When Tb3ScS6 (space group Ia-3) is calculated with DFT (r2SCAN), the ΔEf is -2.34 eV atom⁻¹.
When NdOsSi (space group #129) is calculated with r²SCAN+rVV10, the ΔEf is -0.68 eV atom⁻¹.
We ran DFT (r2SCAN) on K11La9H2O18 (space group C2/m) and found that its ΔEf is -2.57 eV atom⁻¹.
When Mg2SnO4 (space group Pnma) is calculated with DFT (r2SCAN), the ΔEf is -2.36 eV atom⁻¹.
When β-rubidium oxalate is calculated with DFT (r2SCAN), the ΔEf is -1.66 eV atom⁻¹.
We ran hybrid DFT (HSE06) on Ba2AlSbS2 (space group #62) and found that its ΔEf is -1.63 eV atom⁻¹.
We ran DFT (r2SCAN) on Pt2CoGa (space group #10) and found that its ΔEf is -0.39 eV atom⁻¹.
When TaNb2Sn (space group #129) (no spin) is calculated with DFT (r2SCAN), the ΔEf is 0.00 eV atom⁻¹.
When Ag3Al5S9 (space group #1) is calculated with DFT (r2SCAN), the ΔEf is -0.96 eV atom⁻¹.
We ran DFT (r2SCAN) on Ce3PtZrO9 (space group #69) and found that its ΔEf is -3.19 eV atom⁻¹.
We ran DFT (r2SCAN) on ordered In1.5Al0.5O3 (space group #206) and found that its ΔEf is -2.15 eV atom⁻¹.
When CaHg10TcTe4S8 (space group #1) is calculated with r²SCAN+rVV10, the ΔEf is -0.27 eV atom⁻¹.
We ran DFT (r2SCAN) on Ba2Nb5O9 (space group #123) and found that its ΔEf is -2.83 eV atom⁻¹.
We ran r²SCAN+rVV10 on RaAg2GeS4 (space group #23) and found that its ΔEf is -0.91 eV atom⁻¹.
When Tl2BaCa6Sn2As2Se7 (space group #164) is calculated with r²SCAN+rVV10, the ΔEf is -1.61 eV atom⁻¹.
When Rb2SrTa2O7 (space group #139) is calculated with DFT (r2SCAN), the ΔEf is -2.98 eV atom⁻¹.